Computed values

Mg3Pd4Ga (I4/mmm), (001) surface, ending in half a plane of Mg over 2 Pd by r²SCAN → outer atoms move out from slab middle (Mg) -0.23 Å
AgHg2AlS4 (I-42m), (100) surface, ending in 2 S over AgHg2Al, from the bulk band edges by r²SCAN → ionization energy 6.62 eV
DyAl₃Cl₁₂ (#151), Cl interstitial, under the most favorable growth conditions for the defect by r2SCAN+rVV10 with HSE06 band edges → formation energy with Fermi level at valence band top (charge +1) 0.48 eV, formation energy with Fermi level at valence band top (charge 0) 1.85 eV, formation energy with Fermi level at valence band top (charge -1) 3.26 eV
BN (F-43m), C on B's site next to C on B's site by HSE06 → net spin moment (charge +2) 0 μB, net spin moment (charge +1) 1 μB, net spin moment (charge 0) 0 μB
EuZnSi (#194), (0001) face, Eu-terminated, with ZnSi beneath by r²SCAN → work function 2.82 eV
P₂TeS₈ (#12) by HSE06 → theoretical layer band gap 1.80 eV
Pd₅SnSi (#123), (101) face, terminated by a half layer of Pd, with Pd and Pd beneath by r²SCAN → tensile surface stress averaged over directions 1.7 N/m
WₓCr₁₋ₓB (x = 0.25) (#141), random solid solution by r²SCAN → volume 8.9 Å³/atom
PbZrO3 (Pbam), N on O's site, site 4f at 0 0.5 0.27, in the growth that favours it most by r2SCAN with HSE06 band edges → formation energy with Fermi level in mid gap 2.78 eV
ZrP₂O₇ (#58), Sc at the Zr position by r2SCAN with HSE06 band edges (remark: further charges may be stable; The perfect crystal gains by a distortion that a defect or a carrier set off in another calculation, so it is probably unstable at 0 K, and these numbers are for the undistorted form) → zero phonon line (electron capture at charge 0) 4.36 eV, relaxation energy (electron capture at charge 0) 1.42 eV, mean phonon energy (electron capture at charge 0) 92 meV, classical barrier to nonradiative capture (electron capture at charge 0) 1.51 eV, emission peak if radiative (electron capture at charge 0) 2.94 eV, emission width at 300 K (electron capture at charge 0) 0.88 eV
Pr₂Co₂I (#194), (0001) face, terminated by a half layer of I, with Pr beneath by r2SCAN+rVV10 (remark: 4f moments left out) → moment within spheres of topmost atoms (Co) 1.69 μB
Eu₃As₂S₈ (#167), (101̄1) face, S-terminated, with As beneath by r2SCAN+rVV10 → work function 4.59 eV